First-principles data

Q: What does r2SCAN+rVV10 give for trigonal C6H15N3OP2 (P-3, no. 147)?
A: The energy spacing of the two uppermost valence bands is 0.00 eV.